Computed values

We ran rev-vdW-DF2 on SiH2Cl adsorbed on Si-terminated TaSi2(10-12) precovered with 9.2 Cl per nm² (1.53 nm² cell) (remark: the surface itself rearranges; the layer rearranges into a higher form than its reference, and a lower one may exist; the layer has a lower arrangement that the search missed; may include a further rebuilding of the surface; the layer is metastable) and found that its net adsorbate charge (Bader partitioning of the electron density) is 0.10 e, its ΔWF on adsorption is 0.07 eV and its upper end of the adsorbate's harmonic vibrational spectrum is 2207 cm⁻¹.
We ran r2SCAN on HSE06 geometries on osmium at the magnesium position (Os_Mg) in magnesium monoxide (charge +2, spin 1, about D4h symmetry, nucleus: O with 6 Mg at 2.09 to 2.13 Å, 3.62 Å from the atom with the most spin, mean of 8 alike) and found that its ¹⁷O nuclear quadrupole coupling e²Qq/h is 0.08 MHz and its atomic spin population (Voronoi partitioning) is 0.001 electrons.